Calculated properties

one Nb atom on free-standing monolayer 1H-TaS2 with two S vacancies, one in each face and as close as they can be, at the transition state for passing through | rev-vdW-DF2 | atom-to-midplane distance of the sheet 0.03 Å | net atomic charge of Nb from Bader analysis 0.44 e | Hirshfeld magnetic moment of Nb 0.00 μB | net spin magnetization 0 μB | r_min(Nb–Ta) 2.48 Å | r_min(Nb–S) 2.55 Å
one Ru atom on free-standing monolayer h-BN with a six-atom hole (one ring) whose 6 rim atoms each carry one H, at the transition state for passing through | r2SCAN+rVV10 | atom-to-midplane distance of the sheet 0.05 Å | net atomic charge of Ru from Bader analysis 0.04 e | Hirshfeld magnetic moment of Ru 0.00 μB | net spin magnetization 0 μB | r_min(Ru–H) 1.56 Å | r_min(Ru–B) 1.94 Å
single Cu atom on freestanding pristine monolayer 1T-ZrS2, at the transition state for crossing the sheet | r2SCAN+rVV10 | atom-to-midplane distance of the sheet 0.35 Å | net atomic charge of Cu from Bader analysis 0.31 e | r_min(Cu–S) 2.13 Å | r_min(Cu–Zr) 2.49 Å | ΔE_def(sheet) 2.41 eV
one gallium atom on a suspended hexagonal BN single layer with one boron monovacancy, at the transition state for crossing the sheet | r2SCAN+rVV10 | atom-to-midplane distance of the sheet 0.01 Å | net atomic charge of Ga from Bader analysis 1.67 e | Hirshfeld magnetic moment of Ga 0.00 μB | net spin magnetization 0 μB | r_min(Ga–N) 1.73 Å | ΔE_def(sheet) 0.74 eV
Zr single atom on pristine 2D hexagonal bilayer SiO2, free-standing, at its energetically most favourable site | r2SCAN+rVV10 | atom-to-midplane distance of the sheet 2.63 Å | net atomic charge of Zr from Bader analysis 1.34 e | Hirshfeld magnetic moment of Zr 1.67 μB | net spin magnetization 2 μB | r_min(Zr–O) 1.96 Å | r_min(Zr–Si) 2.70 Å
Sc single atom on pristine 1H-phase NbS2 monolayer, free-standing, at the transition state for crossing the sheet | rev-vdW-DF2 | atom-to-midplane distance of the sheet 1.07 Å | net atomic charge of Sc from Bader analysis 1.64 e | Hirshfeld magnetic moment of Sc 0.00 μB | net spin magnetization 0 μB | r_min(Sc–S) 2.30 Å | r_min(Sc–Nb) 3.02 Å
isolated Cu atom on suspended defect-free graphene, strained 6% biaxially in tension, at the transition state for crossing the sheet | r2SCAN+rVV10 | atom-to-midplane distance of the sheet 0.54 Å | net atomic charge of Cu from Bader analysis 0.75 e | r_min(Cu–C) 1.91 Å | ΔE_def(sheet) 6.78 eV
single Sn atom on freestanding pristine monolayer 1T-SnS2, at the transition state for crossing the sheet | r2SCAN+rVV10 (remark: the highest hop lies on one face, not in the crossing) | atom-to-midplane distance of the sheet 3.11 Å | net atomic charge of Sn from Bader analysis 1.03 e | Hirshfeld magnetic moment of Sn 0.00 μB | net spin magnetization 0 μB | r_min(Sn–S) 2.48 Å | ΔE_def(sheet) 5.27 eV
one Re atom on free-standing graphene with a trivacancy, at the transition state for passing through | r2SCAN+rVV10 | atom-to-midplane distance of the sheet 0.03 Å | net atomic charge of Re from Bader analysis 1.49 e | r_min(Re–C) 2.01 Å | ΔE_def(sheet) 3.74 eV
Fe adatom on free-standing 1H-MoS2 monolayer with a Mo monovacancy, at its energetically most favourable site | r2SCAN+rVV10 | atom-to-midplane distance of the sheet 0.00 Å | net atomic charge of Fe from Bader analysis 0.88 e | Hirshfeld magnetic moment of Fe 1.43 μB | net spin magnetization 2 μB | r_min(Fe–S) 2.28 Å
lone cobalt atom on a free-standing one-layer 1H-WS2 membrane with a small pore of two neighbouring missing S columns, at its landing site | r2SCAN+rVV10 (remark: this method missed its lab check) | atom-to-midplane distance of the sheet 1.81 Å
Sc single atom on pristine 1H-phase TaS2 monolayer, free-standing, at its landing site | rev-vdW-DF2 (remark: the same calculation in r2SCAN+rVV10 missed its lab check) | atom-to-midplane distance of the sheet 2.63 Å
single Ag atom on freestanding pristine monolayer 1T-SnS2, at its landing site | r2SCAN+rVV10 (remark: this method missed its lab check) | atom-to-midplane distance of the sheet 2.94 Å
one Na atom on free-standing graphene with a single C vacancy, at the transition state for passing through | r2SCAN+rVV10 | atom-to-midplane distance of the sheet 0.02 Å | net atomic charge of Na from Bader analysis 0.81 e | Hirshfeld magnetic moment of Na 0.07 μB | net spin magnetization 1 μB | r_min(Na–C) 1.94 Å | ΔE_def(sheet) 3.74 eV
Y single atom on pristine 1H-phase MoSe2 monolayer, free-standing, at the transition state for crossing the sheet | r2SCAN+rVV10 | atom-to-midplane distance of the sheet 1.03 Å | net atomic charge of Y from Bader analysis 1.64 e | Hirshfeld magnetic moment of Y 0.13 μB | net spin magnetization 1 μB | r_min(Y–Se) 2.51 Å | r_min(Y–Mo) 2.73 Å
one Ca atom on free-standing monolayer 1H-TaS2 with two S vacancies, one in each face and as close as they can be, at the transition state for passing through | rev-vdW-DF2 | atom-to-midplane distance of the sheet 0.08 Å | net atomic charge of Ca from Bader analysis 1.32 e | Hirshfeld magnetic moment of Ca 0.00 μB | net spin magnetization 0 μB | r_min(Ca–S) 2.66 Å | r_min(Ca–Ta) 3.11 Å
single Ni atom on unsupported monolayer hexagonal BN with a one-ring, six-atom pore, at its landing site | r2SCAN+rVV10 (remark: this method missed its lab check) | atom-to-midplane distance of the sheet 0.01 Å
lone Hf atom on a substrate-free pristine GaS single layer, at its energetically most favourable site | r2SCAN+rVV10 (remark: a lower state that displaces an atom of the sheet isn't counted) | atom-to-midplane distance of the sheet 1.79 Å | net atomic charge of Hf from Bader analysis 1.69 e | Hirshfeld magnetic moment of Hf 0.00 μB | net spin magnetization 0 μB | r_min(Hf–S) 2.34 Å | r_min(Hf–Ga) 2.49 Å
single W atom on freestanding pristine monolayer 1T-PtS2, at its landing site | r2SCAN+rVV10 (remark: this method missed its lab check) | atom-to-midplane distance of the sheet 0.52 Å
one Sn atom on a free-standing 1H-NbS2 monolayer with a top-bottom S vacancy pair at the closest possible separation, at the transition state for crossing the sheet | rev-vdW-DF2 | atom-to-midplane distance of the sheet 1.04 Å | net atomic charge of Sn from Bader analysis 0.06 e | Hirshfeld magnetic moment of Sn 0.00 μB | net spin magnetization 0 μB | r_min(Sn–Nb) 2.73 Å | ΔE_def(sheet) 1.87 eV
single Hf atom on freestanding pristine monolayer 1T-HfSe2, at its landing site | r2SCAN+rVV10 (remark: this method missed its lab check) | atom-to-midplane distance of the sheet 2.45 Å
one Pt atom on free-standing graphene with a 21.8° tilt boundary of pentagons and heptagons, at the transition state for passing through | r2SCAN+rVV10 | atom-to-midplane distance of the sheet 0.15 Å | net atomic charge of Pt from Bader analysis 0.55 e | r_min(Pt–C) 1.93 Å | ΔE_def(sheet) 11.89 eV
one Ru atom on free-standing pristine monolayer 1H-MoS2, at 4% biaxial tension, at the transition state for passing through | r2SCAN+rVV10 | atom-to-midplane distance of the sheet 0.94 Å | net atomic charge of Ru from Bader analysis 0.35 e | Hirshfeld magnetic moment of Ru 0.02 μB | net spin magnetization 0 μB | r_min(Ru–S) 2.27 Å | r_min(Ru–Mo) 2.40 Å
isolated Ni atom on suspended defect-free single-layer 2H-WSe2, strained 6% biaxially in tension, at the transition state for crossing the sheet | r2SCAN+rVV10 | atom-to-midplane distance of the sheet 0.00 Å | net atomic charge of Ni from Bader analysis 0.00 e | Hirshfeld magnetic moment of Ni 0.00 μB | net spin magnetization 0 μB | r_min(Ni–W) 2.32 Å | r_min(Ni–Se) 2.59 Å